Computed values

- InB4P5 (Imm2): r2SCAN density of states N(E) averaged over approximately EF ± 0.4 eV 0.052 states/eV per atom
- Bi₂LaSb₂(100) (Cmcm, orthorhombic), 4.5 Å thick: HSE06 (remark: doubtful: it includes the strain energy of another functional's geometry) surface energy 0.45 J/m^2